DFT results

B substituting for one Co atom at a depth of 3.8 Å in Co/Si-terminated CoSi$_{2}$(110)
functional: BEEF-vdW on rescaled rev-vdW-DF2 geometries
remark: the same calculation in rev-vdW-DF2 missed its lab check on pure metals
formation energy of substitutional B on the Co site relative to BH$_{3}$(g) − 3/2 H$_{2}$(g) and ferromagnetic Co(s): 0.70 eV

Nb in place of one Ti atom 1.0 Å below the Si-terminated C54-TiSi2(111) surface, axes a < b < c
functional: r2SCAN+rVV10 on rescaled rev-vdW-DF2 geometries
remark: the same calculation in rev-vdW-DF2 missed its lab check on pure metals; the clean surface is partly reconstructed
E$_{f}$(Nb_Ti) with respect to solid Nb and Ti: 0.19 eV

Mo in place of one Si atom 4.5 Å below the Si-terminated hexagonal MoSi2(10-11) surface
functional: RPBE on rescaled rev-vdW-DF2 geometries
remark: the same calculation in rev-vdW-DF2 missed its lab check on pure metals
E$_{f}$(Mo_Si) with respect to solid Mo and Si: 2.24 eV

single Si-for-Ta substitution 0.9 Å deep in the N-terminated ε-TaN(10$\bar{1}$1) slab
functional: BEEF-vdW on rescaled rev-vdW-DF2 geometries
remark: the same calculation in rev-vdW-DF2 missed its lab check on pure metals
E$_{f}$(Si_Ta) with respect to solid Si and Ta: 1.67 eV
impurity segregation energy, E(this site) − E(same site type 3.3 Å deep): -0.89 eV

C_W in WSi$_{2}$(112) (tetragonal, Si-terminated, site depth 1.2 Å), off-site relaxation of C
functional: BEEF-vdW on rescaled rev-vdW-DF2 geometries
remark: the same calculation in rev-vdW-DF2 missed its lab check on pure metals; a host atom moved far off its site; metastable, as a structure with a displaced host atom lies lower
ΔE$_{f}$(C_W) vs. CH$_{4}$(g) − 2 H$_{2}$(g) and solid W: 4.71 eV

one Ge atom filling a single Si vacancy in the top atomic layer of the Si-terminated (011) facet of IrSi, indices refer to a cell with b < a < c
functional: BEEF-vdW on rescaled rev-vdW-DF2 geometries
remark: the same calculation in rev-vdW-DF2 missed its lab check on pure metals
E$_{f}$(Ge_Si) with respect to solid Ge and Si: 0.25 eV
impurity segregation energy, E(this site) − E(same site type 4.5 Å deep): -0.65 eV

H in place of one Si atom in the top plane of the Ni/Si-terminated NiSi(111) surface, axes b < a < c, H sits at the side of the vacancy, whose formation is included
functional: BEEF-vdW on rescaled rev-vdW-DF2 geometries
remark: the same calculation in rev-vdW-DF2 missed its lab check on pure metals
substitution energy (H taken from gaseous ½ H2, Si returned to solid Si): 0.66 eV
impurity segregation energy, E(this site) − E(same site type 4.9 Å deep): -1.02 eV

substitutional Hf at a site 2.1 Å below the Mo(110) surface
functional: rev-vdW-DF2
remark: this method missed its lab check on pure metals
E$_{f}$(Hf_Mo) with respect to solid Hf and Mo: -0.43 eV
impurity segregation energy, E(this site) − E(same site type 4.4 Å deep): 0.07 eV

ferromagnetic Co(0001) with one Co atom at a depth of 1.9 Å replaced by Ge
functional: BEEF-vdW on rescaled rev-vdW-DF2 geometries
remark: the same calculation in rev-vdW-DF2 missed its lab check on pure metals
substitution energy of Ge for Co relative to solid Ge and ferromagnetic bulk Co: 0.05 eV
impurity segregation energy, E(this site) − E(same site type 4.0 Å deep): 0.20 eV

substitutional C at a site 0.3 Å below the Ru(10$\bar{1}$1) surface, off-site relaxation of C
functional: BEEF-vdW on rescaled rev-vdW-DF2 geometries
remark: the same calculation in rev-vdW-DF2 missed its lab check on pure metals
ΔE$_{f}$(C_Ru) vs. CH$_{4}$(g) − 2 H$_{2}$(g) and solid Ru: 2.36 eV
impurity segregation energy, E(this site) − E(same site type 4.4 Å deep): -2.17 eV

P in place of one Ir atom 4.6 Å below the stepped Ir(211) surface
functional: r2SCAN+rVV10 on rescaled rev-vdW-DF2 geometries
remark: the same calculation in rev-vdW-DF2 missed its lab check on pure metals
formation energy of substitutional P at the Ir site relative to PH$_{3}$(g) − 3/2 H$_{2}$(g) and Ir(s): 1.30 eV

Mo substituting for Ni in amorphous Ni$_{55}$W$_{45}$, mean of the per-site values
functional: r2SCAN
remark: not checked against measurements; a learned potential made the glass
ΔE$_{sub}$, reference: bulk Mo, bulk Ni: 0.58 eV